DFT results

crystal  space group  system  functional  remark  result  measured
Hf2TaSe3Te3  #8  neutral tellurium vacancy (V_Te) (next to 2 Hf and 1 Ta), 27-atom cell, μi = μi(pure element)  optB88-vdW  doubtful: it includes the strain energy of another functional's geometry  E_form 2.70 eV  -
MgLu2TiO6  #148  -  PBEsol  -  incompressibility 124 GPa  -
1T-TiSe2  P-3m1  Si substituting for Ti, 1 in 9  SOGGA  -  DOS within ~0.4 eV of EF 0.359 states/eV per atom  -
Pt5Se7Te3  #8  neutral tellurium on the selenium site (Te_Se) (site 3 of 7), 45-atom simulation cell  rVV10  -  DOS within ~0.4 eV of EF 0.356 states/eV per atom  -
SrYIr4  #216  -  LDA  -  DOS within ~0.4 eV of EF 0.766 states/eV per atom  -
BaCu3In  #107  -  r2SCAN  -  ρ_calc 6.862 g/cm³; mean nearest-neighbour (NN) spacing 2.701 Å; a 4.705 Å; lattice constant c 9.681 Å; average nearest-neighbor distance around Cu (CN = 4) 2.558 Å  -
Ba2AuN (11-20)  #166  film 18.0 angstroms in thickness  HSE12s+SOC  -  ionisation energy 2.95 eV  -
Ta7Ir6  R-3m  Zr substituting for Ta (15-fold site), 1 in 28  r2SCAN  -  a 5.261 Å; lattice constant c 26.80 Å; average bond length at the dopant site (15 nearest neighbors) 3.083 Å; lattice volume change on a per-atom basis 0.410 %  -
ScZr7  #71  -  PBEsol  -  atomic volume 22.5 Å3/atom  -
CsO4I  I41/amd  -  HSE06  -  ρ_calc 3.883 g/cm³; mean nearest-neighbour (NN) spacing 1.990 Å; a 6.122 Å; lattice constant c 14.78 Å; average nearest-neighbor distance around I (CN = 4) 1.760 Å  CsO4I (Pnma): density = 4.26 g/cm³
Pt2Ni3Al5  #123  neutral nickel vacancy (V_Ni) (8-fold site), 40-atom cell, μi = μi(pure element)  PBEsol  -  E_form 1.09 eV  -
InGa4AlSb6  #6  neutral indium on the gallium site (In_Ga) (site 1 of 4), 24-atom cell, μi = μi(pure element)  r2SCAN  -  E_form 0.08 eV  -
TlCuS  #129  -  rVV10  -  incompressibility 35 GPa  -
TlPS3 (110)  #71  film 20.5 angstroms in thickness  HISS  doubtful: the k-points may have missed a band edge, or a crossing of bands  calculated lowest direct bandgap 3.390 eV  -
Nb4Ru5Zn  P4/mmm  -  vdW-DF-cx  -  DOS within ~0.4 eV of EF 1.020 states/eV per atom  -
Cd5ZnS5Se  #8  neutral selenium on the sulfur site (Se_S) (site 4 of 5), 36-atom cell, μi = μi(pure element)  PBEsol+D3(BJ)  doubtful: it includes the strain energy of another functional's geometry  E_form 0.37 eV  -